Simulation summary

Compound, Symmetry, Case, Functional, Remark, B_0 [GPa]
orthorhombic MnPbSb₂O₈, Cmmm, with the lattice vectors of MnSnSb₂O₈, DFT (PBEsol), doubtful, 169
Ni7Pd9, I4/mmm, -, MACE-MPA-0 (machine-learned potential), -, 168